Calculated properties

formula & space group & system & functional & result \\
\hline
LuPtSi & Pnma & - & r2SCAN meta-GGA & Si 3p PDOS per atom integrated over occupied states 3.0; centroid of the occupied Si 3p PDOS (E$_F$ = 0) -3.67 eV \\
BaSn2S5 & Pccn & 119Sn Mössbauer spectrum & r2SCAN+rVV10 & tin isomer shift referenced to SnO$_2$ or CaSnO$_3$ 1.22 mm/s; Sn quadrupole splitting -0.22 mm/s; principal EFG component V$_{zz}$ at the Sn site 2.59 ×10²¹ V/m²; EFG asymmetry parameter η at the Sn site 0.23 \\
Rb2CrBrCl3 & Aea2 & - & r2SCAN+U+rVV10 & valence band effective density of states N$_v$ at 300 K 2.6e+20 per cm³; ΔE to next VB (same spin) 0.13 eV; energy separation between the spin-up and spin-down valence-band maxima 2.34 eV \\
NiPd$_5$ & P4/mmm & - & r2SCAN meta-GGA & reflectivity (450 nm) 66 %; reflectivity (550 nm) 70 %; reflectivity (633 nm) 73 %; reflectivity (650 nm) 73 % \\
MgNdPt & P-62m & - & r2SCAN meta-GGA & hyperbolic bandwidth 0.00 eV; average interband contribution to Im(ε) in the 800–2500 nm range 39 \\
α-GeSe & Pnma & - & r2SCAN+rVV10 & hole mass along the a-axis 0.70 m_0; hole effective mass along the c axis 1.2 m_0; hole effective mass along b 1.6 m_0 \\
Co(VO)2(PO4)2 & P21/c & - & r2SCAN+U & second-order elastic constant C$_{11}$ 218 GPa; second-order elastic constant C$_{12}$ 80.2 GPa; second-order elastic constant C$_{13}$ 85.3 GPa; second-order elastic constant C$_{22}$ 136 GPa; second-order elastic constant C$_{23}$ 47.6 GPa; second-order elastic constant C$_{33}$ 149 GPa \\
AlYZn$_2$ & Cmcm & - & r2SCAN meta-GGA & lightness in the CIE L*a*b* color space 73; CIELAB a* -3; CIE b* -5; C* value in CIELAB color space 6 \\